Calculated properties

We ran DD-r2SCANH with spin-orbit coupling on Al3NbN4 [P63/mmc] and found that its smallest vertical gap relative to the band gap E_g, both from DD-r2SCANH is 0.10 eV.
We ran DD-r2SCANH with spin-orbit coupling on ZnBe3Te4 [P-43m] and found that its smallest vertical gap relative to the band gap E_g, both from DD-r2SCANH is 0.00 eV.
We ran DD-r2SCANH with spin-orbit coupling on CuGaHfS3 [Cmcm] and found that its smallest vertical gap relative to the band gap E_g, both from DD-r2SCANH is 0.05 eV.
We ran DD-r2SCANH with spin-orbit coupling on BeGeTeO6 [P42nm] and found that its smallest vertical gap relative to the band gap E_g, both from DD-r2SCANH is 0.00 eV.
When RbKHg2F6 [Pmc21] is calculated with DD-r2SCANH with spin-orbit coupling, the smallest vertical gap relative to the band gap E_g, both from DD-r2SCANH is 0.00 eV.
When Li12Cu10Te11 [P1] is calculated with DD-r2SCANH with spin-orbit coupling, the smallest vertical gap relative to the band gap E_g, both from DD-r2SCANH is 0.23 eV.
We ran DD-r2SCANH with spin-orbit coupling on Ba2As2O7 [C2/c] and found that its smallest vertical gap relative to the band gap E_g, both from DD-r2SCANH is 0.12 eV.
When Y3As5O12 [R3] is calculated with DD-r2SCANH with spin-orbit coupling, the smallest vertical gap relative to the band gap E_g, both from DD-r2SCANH is 0.05 eV.